## α-quartz silicon(IV) oxide, substitutional Ir impurity at the Si site (Ir_{Si}), charge state +1
r2SCAN meta-GGA results
Bader charge of O (one atom 3.5 Å from the defect's centre): -1.61 e
Bader charge of O (mean over 2 atoms 3.6 Å from the defect's centre): -1.61 e
Bader charge of O (one atom 3.7 Å from the defect's centre): -1.62 e
Bader charge of O (one atom 3.9 Å from the defect's centre): -1.61 e

## N2_ad → 2 N_ad on Mo(110) with a preadsorbed O layer of 10.7 atoms nm⁻², 1.12 nm² surface supercell
optB88-vdW//rev-vdW-DF2 results
remark: the same calculation in rev-vdW-DF2 missed its lab check on clean surfaces' barriers; the layer rearranges into a higher form than its reference, and a lower one may exist; the layer has a lower arrangement that the search missed; the barrier may be far too high, as the path may not begin at the reactant's lowest pose
reverse activation barrier from the separately adsorbed products: 3.57 eV

## amorphous HfO2 surface with an OH density of 6.7 nm⁻², reaction SiMe2(nBu)(NMe2) → SiMe2(nBu)* + NMe2* (SiMe2(nBu)(NMe2) = butyl(dimethylamino)dimethylsilane), 1.19 nm² surface unit cell
r2SCAN+rVV10 results
remark: this method missed its lab check on barriers; a lower path may exist; crowded by its periodic images; one patch of a glass that a learned potential made
activation barrier (from the adsorbed state): 1.70 eV

## Y,F-codoped monoclinic HfO2 (P21/c) with Y on 12.5% of cation sites and F on 6.25% of anion sites, stress-free, Hf28Y4O60F4 SQS supercell, one configuration
DFT (PBEsol) results
remark: not checked against measurements
mean optical permittivity: 4.71

## amorphous InGaZnO4 (cooled at 270 K/ps), O atom (bonded to 1 In, 1 Ga and 2 Zn; to 1 In, 1 Ga and 1 Zn without the defect; 3.72 Å from the defect) at interstitial H (charge +1; as a hydroxyl; nearest metals Ga at 2.4 Å, Zn at 2.4 Å, Zn at 2.6 Å, Zn at 2.9 Å and Zn at 3.2 Å)
HSE06 on r2SCAN geometries results
remark: such values missed their lab check; a learned potential made the glass
quadrupole coupling C_Q of ¹⁷O: -2.29 MHz

## otherwise H-terminated Si(110), band of the bend of SiH bonded to three Si (4 modes per cell) at the reacting site before the step Cl* + H* → HCl(g) (at two bonded surface atoms (Si-Cl and Ge-H)), 1.3 nm² supercell
r2SCAN+rVV10 results
remark: not checked against measurements; this method's intensities are noisy on Si and Ge, and weak ones by twofold or more
infrared intensity (per cell, field normal to the surface): 2.2 km/mol

## pseudomorphic Nb on Au(111)
DFT (PBEsol) results
remark: the same calculation in r2SCAN+rVV10 missed its lab check on wetting; the program warned about an electronic state
binding energy per atom of the first monolayer against free atoms (positive if bound): 6.92 eV

## monoclinic zirconium(IV) oxide (P21/c, #14), Co interstitial defect (Co_{i})
HSE06 hybrid DFT results
remark: a lower state may be missing; this method missed its lab check on levels
zero phonon line (hole capture at charge +1): 3.10 eV
relaxation energy (hole capture at charge +1): 1.30 eV
mean phonon energy (hole capture at charge +1): 64 meV
lower bound on the Huang Rhys factor (hole capture at charge +1): 20.2
classical barrier to nonradiative capture (hole capture at charge +1): 0.62 eV
emission peak if radiative (hole capture at charge +1): 1.80 eV

## porous organosilicate glass (SiCOH) with two methyl groups to three Si (modelled as Si27C18O45H54), reaction Si-O + NH3 → Si-NH2 + H-O of one molecule with one Si-O bond, at one 1.64 Å bond picked for a low transition state, with the attacked Si bonded to 3 O and 1 C, and the leaving O to 2 Si at an angle of 131° to the bond
rev-vdW-DF2 on r2SCAN+rVV10 geometries results
remark: barely checked against measurements; the glass is a bond-switching model; probably about 0.2 eV too low, to judge by coupled cluster on molecules
transition-state energy (relative to the free gas and the empty glass): 0.88 eV
activation barrier (from the molecule's lowest state beside the bond): 1.16 eV

## surface-bound SiCl3OH on silicon-terminated tetragonal MoSi2(112)
RPBE//rev-vdW-DF2 results
remark: the same calculation in rev-vdW-DF2 missed its lab check
adsorption energy (negative if bound): 0.11 eV
formation energy (against H2O(g), SiH4(g), HCl(g) and H2(g)): -2.72 eV

## dissociation of adsorbed CH3CH(CH3)NC(CH3)NC(CH2)CH3 into adsorbed CH3CH(CH3)NC(CH3)NC(CH2)CH2 and H on Cu(111)
optB88-vdW//rev-vdW-DF2 results
remark: the same calculation in rev-vdW-DF2 missed its lab check
activation barrier from the adsorbed reactant: 1.12 eV

## interstitial O atom in the vicinity of the a-Al2O3/a-InGaZnO4 interface, 3.9 Å into the amorphous InGaZnO4 from interface 1, bonded to 1 Ga + 2 O at charge +2, bonded to 1 Ga + 2 In at charge -2, Fermi level at the VBM of amorphous InGaZnO4, against O2 molecules
HSE06 hybrid DFT results
remark: one site in one model; its depth differs with its charge; not checked against measurements
formation energy (charge +2): -1.01 eV
formation energy (charge +1): -0.31 eV

## elemental rhodium (Fm-3m, #225), C interstitial defect (C_{i}), 108-atom host supercell
r2SCAN meta-GGA results
remark: not checked against measurements
site preference energy (by which it's more stable than C off-centre on a vacant Rh site, with any replaced atom going to the bulk): 1.31 eV

## prereaction complex for MoOCl4(g) + HOSiH2OSiH2OH(g) → MoO(OSiH2OSiH2OH)Cl3(g) + HCl(g), singlet; path: proton relay through the neighboring OH; second reactant: a molecular model of a pair of neighbouring silanols; surface modeled: silica
PBE0-D3(BJ)//ωB97X-D3(BJ) results
remark: not checked against measurements
enthalpy at 298 K relative to the separated reactants: -64.4 kJ/mol

## gaseous SBr⁺, triplet, cation of: sulfur monobromide
ωB97X-D3(BJ) results
S-Br distance: 2.015 Å

## gas-phase ligand-exchange reaction ScBr3 + Al(CH3)3 → Sc(CH3)Br2 + Al(CH3)2Br
ωB97X-D3(BJ) results
Sc-C distance (new bond in the first product): 2.13 Å
Sc-C Mayer bond order (new bond in the first product): 1.09
Hirshfeld charge on the Sc in the first product: 0.67 e
Al-Br distance (new bond in the second product): 2.27 Å
Al-Br Mayer bond order (new bond in the second product): 1.12
Hirshfeld charge on the Al in the second product: 0.55 e

## product complex for the gas-phase ligand-exchange reaction ReCl5 + Si2H6 → ReHCl4 + SiH3SiH2Cl, multiplicity = 3
ωB97X-D3(BJ) results
entropy at 298 K and 1 bar relative to the separated reactants: -145.9 J/(mol K)
Re-Si distance (additional bond between the two reactants): 3.07 Å
Re-Si Mayer bond order (additional bond between the two reactants): 0.19
Re-H distance (additional bond between the two reactants): 1.80 Å
Re-H Mayer bond order (additional bond between the two reactants): 0.39
Cl-Si distance (additional bond between the two reactants): 2.82 Å

## W replacing Si at the (113) twin boundary in C54-phase TiSi2, 0.72 nm² of boundary area per solute atom, cell axes in order of increasing length a, b, c
r2SCAN meta-GGA results
remark: not checked against measurements; the fracture surfaces are metastable
Rice-Wang change in the work of separation per solute atom (negative if embrittling) (solute at its most stable site on either fracture surface): 0.05 eV
change in the work of separation per area (solute at its most stable site on either fracture surface): 0.01 J/m²
free-surface segregation energy from a substitutional site in bulk TiSi2 (negative if bound) (solute at its most stable site on either fracture surface): -1.76 eV

## bare GaN(10-10), surface Ga atom (bonded to 3 N, and to Br of the adsorbate; 0.1 Å above the adsorbate-free surface's top heavy atom) beside reacted HBr (split into Br (on Ga) and H (on N)), coverage 1.01 per nm²
r2SCAN on r2SCAN+rVV10 geometries results
remark: other products may be lower
Bader charge of Ga (ground state): 1.57 e
Bader charge of Ga (with the core hole, counting its charge): 1.86 e

## CCCC_ad → CCC_ad + C_ad step on the Al-terminated γ-TiAl(110) slab
harmonic transition-state theory on rev-vdW-DF2 results
remark: this method missed its lab check on barriers; the surface itself rearranges
log10 of the forward rate constant in s⁻¹ (200 °C): 3.7
log10 of the forward rate constant in s⁻¹ (300 °C): 5.4
log10 of the forward rate constant in s⁻¹ (400 °C): 6.6
log10 of the backward rate constant in s⁻¹ (300 °C, per site at unit coverages): -0.8

## amorphous mixed oxide of indium, gallium and zinc in the atomic proportions 1:4:1, O atom (neighbours Ga at 1.87 Å (which has 3 O), Zn at 2.14 Å (5 O), In at 2.21 Å (5 O), In at 2.32 Å (5 O); 2.86 Å from the defect) at an O vacancy (charge +1; the missing O was bonded to 2 Ga and 1 Zn; nearest metals Ga at 1.8 Å, Ga at 1.9 Å, Zn at 2.2 Å, Zn at 3.6 Å and Zn at 3.7 Å)
HSE06 on r2SCAN geometries results
remark: not checked against measurements; a learned potential made the glass; this form is never the stable one in HSE06
isotropic ¹⁷O hyperfine coupling: -36.3 MHz
principal ¹⁷O hyperfine value (smallest in size): -25.5 MHz
principal ¹⁷O hyperfine value (middle in size): -25.8 MHz
principal ¹⁷O hyperfine value (largest in size): -57.8 MHz

## amorphous SiN:H network in which H makes up 20% of the atoms (Si44N62H26 cell), reaction Si-H + H2S → Si-SH + H2 of one molecule with one Si-H bond, one 1.48 Å bond chosen for a low-energy final state, first coordination shell 1 H + 3 N around the attacked Si and 1 Si around the leaving H
PBE0-D3(BJ) on r2SCAN+rVV10 geometries results
remark: the glass is a bond-switching model
theoretical gap of the cell at Γ (before the molecule comes): 5.20 eV
theoretical gap of the cell at Γ (with the molecule beside it, before it reacts): 5.19 eV
theoretical gap of the cell at Γ (at the transition state): 4.89 eV
theoretical gap of the cell at Γ (in the product): 5.16 eV

## the gas-phase reaction HfCp2Cl2 + SiH3OSiOSiH3 → Hf(SiCl(OSiH3)2)Cp2Cl, second reactant: a molecular model of a twofold Si, which is a silylene; surface modeled: silica
transition-state theory with Eckart tunneling on PBE0-D3(BJ)//ωB97X-D3(BJ) results
remark: not checked against measurements; overstated, as the saddle lies below the reactants
log10 of the rate constant in cm³ molecule⁻¹ s⁻¹ (100 °C, high-pressure limit): -12.5
log10 of the rate constant in cm³ molecule⁻¹ s⁻¹ (200 °C, high-pressure limit): -13.4
log10 of the rate constant in cm³ molecule⁻¹ s⁻¹ (300 °C, high-pressure limit): -13.9
log10 of the rate constant in cm³ molecule⁻¹ s⁻¹ (400 °C, high-pressure limit): -14.2

## gaseous SnCl4(NMe3)
PBE0-D3(BJ) results
dipole moment: 6.89 D
HOMO energy: -8.45 eV
theoretical HOMO-LUMO gap: 5.83 eV
zero-point energy: 339.1 kJ/mol
standard entropy at 298 K: 479 J/(mol K)
harmonic wavenumber of the strongest infrared band: 369 cm-1